Calculated properties

crystal & space group & case & functional & remark & surface formation energy [J/m²] \\
\hline
AuCu & I4_1/amd, #141 & (100)-oriented surface, 11.3 Å film & HSE06 & doubtful: it includes the strain energy of another functional's geometry & 1.15 \\
Cd4HgS3Se2 & Imm2, #44 & (010)-oriented surface, 10.5 Å film & PBEsol & - & 0.35 \\
Y6MoSb2 & P-62m, #189 & (10-10)-oriented surface, 14.0 Å film & PBEsol & - & 0.98 \\
InGaS2 & C2/c, #15 & (001)-oriented surface, 11.9 Å film & LDA & doubtful: it includes the strain energy of another functional's geometry & 0.55 \\
Nb2WMo6 & C2/m, #12 & (100)-oriented surface, 18.2 Å film & HSE06 & doubtful: it includes the strain energy of another functional's geometry & 3.40 \\
Li2UN2 & P-3m1, #164 & (11-20)-oriented surface, 3.4 Å film & PBEsol+SOC & - & 1.15 \\
CuHgInTe3 & Cm, #8 & (010)-oriented surface, 4.4 Å film & PET-OMat-S (machine-learned potential) & - & 0.18 \\
Pb4SnS5 & C2/m & (100) surface, 12.0 Å film & r2SCAN & - & 0.34 \\
MgZn3Te4 & P3m1, #156 & (11-20)-oriented surface, 10.8 Å film & PET-OMAD-S+D3(BJ) (machine-learned potential) & - & 0.52 \\
Ti2CAs & R-3m, #166 & (11-20)-oriented surface, 4.8 Å film & LDA & doubtful: it includes the strain energy of another functional's geometry & 2.42 \\
MgPd2 & Pnma, #62 & (010)-oriented surface, 8.2 Å film & PBEsol & - & 1.53 \\
Pt5Cu & P4/mmm, #123 & (110)-oriented surface, 5.8 Å film & HSE06 & doubtful: it includes the strain energy of another functional's geometry & 1.98 \\
MgLa2 & Cmcm & (100) surface, 3.8 Å film & r2SCAN+D4 & - & 0.89 \\
BaIr2Sn2 & I4/mmm, #139 & (101)-oriented surface, 12.5 Å film & PET-MAD-S 1.6 (machine-learned potential) & - & 1.01 \\
Ti2Pt3Zn2 & R-3m, #166 & (0001)-oriented surface, 19.9 Å film & HSE06 & doubtful: it includes the strain energy of another functional's geometry & 0.87 \\
FeCo4Ni8 & C2/m & (001) surface, 10.1 Å film & r2SCAN & - & 2.73 \\
GaAl3As3Sb & P3m1, #156 & (11-20)-oriented surface, 10.2 Å film & LDA & doubtful: it includes the strain energy of another functional's geometry & 0.71 \\
Sc2Ir6B & Fm-3m, #225 & (111)-oriented surface, 18.4 Å film & PET-OMAD-S (machine-learned potential) & - & 2.39 \\
D019 Ni3Al & - & (0001)-oriented surface, 8.1 Å film & PBEsol & - & 2.23 \\
YNiGeSi & Cmcm, #63 & (001)-oriented surface, 4.0 Å film & r2SCAN & - & 1.45 \\
Ru2IrSi3 & P4/mmm & (110) surface, 8.3 Å film & r2SCAN & - & 0.98 \\
Mg2SeTe & R3m, #160 & (11-20)-oriented surface, 19.7 Å film & LDA & doubtful: it includes the strain energy of another functional's geometry & 0.43 \\
Ti4MoBi & C2/m & (010) surface, 5.1 Å film & r2SCAN+SOC & doubtful: it includes the strain energy of another functional's geometry & 1.90 \\
Hf2Zr2C3 & P-1, #2 & (001)-oriented surface, 16.8 Å film & PBEsol & - & 2.20 \\
SrCu3Ge2 & C2/m & (100) surface, 21.3 Å film & BEEF-vdW & doubtful: it includes the strain energy of another functional's geometry & 0.95 \\
Ti4AlSb & C2/m, #12 & (110)-oriented surface, 13.6 Å film & HSE06 & doubtful: it includes the strain energy of another functional's geometry & 2.11 \\
InBN2 & I-42d & (110) surface, 7.9 Å film & HSE06 & - & 1.21 \\
KICl2 & C2/c, #15 & (001)-oriented surface, 17.3 Å film & r2SCAN & - & 0.08 \\
Zr2Ag4Zn3 & Fmmm & (001) surface, 20.1 Å film & r2SCAN & - & 1.27 \\
WHg2TlF6 & Immm, #71 & (010)-oriented surface, 7.8 Å film & HISS & doubtful: it includes the strain energy of another functional's geometry & 0.01 \\
MgRuO4 & P2/c, #13 & (001)-oriented surface, 5.0 Å film & HSE03 & doubtful: it includes the strain energy of another functional's geometry & 0.52 \\
Mg6PtAg2 & P-3m1, #164 & (10-11)-oriented surface, 14.7 Å film & PBEsol & - & 0.86 \\